Simulation summary

We ran r²SCAN+rVV10 on polar o-HfO2 co-doped on the cation sublattice with La (6.25%) and V (6.25%) (zero external stress, random alloy modelled by one Hf28La2V2O64 SQS) and found that its ECN(O) is 3.1 and its average bond distance of O to its bonded neighbors is 2.099 Å. We ran r²SCAN+rVV10 on Gd,F-codoped polar orthorhombic Hf0.5Zr0.5O2 (Pca2₁) with Gd on 12.5% of cation sites and F on 6.25% of anion sites (zero external stress, random alloy modelled by one Hf14Zr14Gd4O60F4 SQS) and found that its ECN(O) is 3.4, its average bond distance of O to its bonded neighbors is 2.148 Å, its ECN(F) is 2.9 and its average bond distance of F to its bonded neighbors is 2.227 Å.